Simulation summary

DFT-PBE predicts that a (100) film of SrSnP (about 9 Å thick (on the ordered crystal's own axes), with Al for the outermost Sn) (remark: doubtful) has a density of electronic states g(E) within roughly 0.2 eV on either side of the Fermi level of 0.259 states/eV per atom.

PBE+D3(BJ) predicts that a (11-20)-oriented Si2CGe surface (space group R3m) (8.4 Å thick) (remark: doubtful) has a density of electronic states g(E) within roughly 0.2 eV on either side of the Fermi level of 0.285 states/eV per atom.

DFT-PBE gives TaRuN (space group P4/nmm) a density of electronic states g(E) within roughly 0.2 eV on either side of the Fermi level of 0.731 states/eV per atom, a polycrystalline shear modulus in the Voigt-Reuss-Hill approximation of 151.5 GPa, a Hill-averaged Young's modulus of 387.7 GPa, a c11 of 518.8 GPa, a c12 of 249.9 GPa and a c13 of 179.7 GPa.

PBE+D3(BJ) gives a sheet of PdTiMoSe6 (space group Cm) (1 layer) (remark: doubtful) a density of electronic states g(E) within roughly 0.2 eV on either side of the Fermi level of 0.177 states/eV per atom.

DFT-PBE gives the (100) surface of Cu3SbSe4 (space group I-42m) (11.5 Å film) a density of electronic states g(E) within roughly 0.2 eV on either side of the Fermi level of 0.512 states/eV per atom.

BLYP predicts that a (0001)-oriented Rh3Al surface (space group P63/mmc) (4.3 Å thick) (remark: doubtful) has a density of electronic states g(E) within roughly 0.2 eV on either side of the Fermi level of 1.557 states/eV per atom.

PBE+SOC gives an atomically thin sheet of PtTe (space group R-3m) (2 ML) a density of electronic states g(E) within roughly 0.2 eV on either side of the Fermi level of 0.476 states/eV per atom.

DFT-r2SCAN predicts that the (110) surface of VNiSi (space group F-43m) (7.8 Å film) (remark: doubtful) has a density of electronic states g(E) within roughly 0.2 eV on either side of the Fermi level of 0.505 states/eV per atom and a spin polarisation near the Fermi level of 69.44 %.